[HSE06 on r2SCAN geometries] non-crystalline InGaZnO₄ formed by cooling at 3 kelvin per picosecond, H on metal at an O vacancy holding one H (charge -1; with two electrons trapped on metals) (remark: such values missed their lab check, which had only other elements; a learned potential made the glass; some sites may ionize in a larger cell; some sites include a lasting rearrangement of the glass; most sites are probably less stable than at charge +1): site-averaged ²H quadrupolar coupling magnitude abs(C_Q) over 7 sites bonded to 1 In and 1 Zn = 0.053 MHz, site-averaged ²H quadrupolar coupling magnitude abs(C_Q) over 3 sites bonded to 1 In and 2 Zn = 0.050 MHz, ²H quadrupole coupling constant magnitude C_Q averaged over the 3 sites where the ²H bonds to 2 Zn = 0.060 MHz